DFT results

| compound | symmetry | theory | result |
|---|---|---|---|
| layered LiVO2 | - | r2SCAN | E_form -2.6 eV atom⁻¹ |
| RbCuSe | P63/mmc, #194 | HSE06 | magnetization M 0.0 μB/atom |